Computed values

According to r2SCAN+rVV10, the reaction GeCl2(g) → GeCl2* (addition to dangling bonds; the Ge atom bridges the two sites) at two bonded surface atoms (bare Ge and bare Ge) on Si(110) surface with its remaining dangling bonds terminated by H (1.25 nm² supercell) has a d(Ge–Ge) in the product, shorter of two new bonds of 2.47 Å and a d(Ge–Ge) in the product, longer of two new bonds of 2.47 Å.